At the DFT (r2SCAN) level, an O atom (bonded to 1 In and 3 Zn; 2.46 Å from the defect) at interstitial H (charge -1; as H on metal; nearest metals Zn at 1.6 Å, Ga at 1.7 Å, Zn at 3.0 Å, Zn at 3.2 Å and Ga at 3.3 Å) in amorphous form of InGaZnO4 (remark: such values missed their lab check; a learned potential made the glass; usually not the lowest form at this charge) shows a ¹⁷O C_Q of 2.23 MHz and a ηQ of 0.73.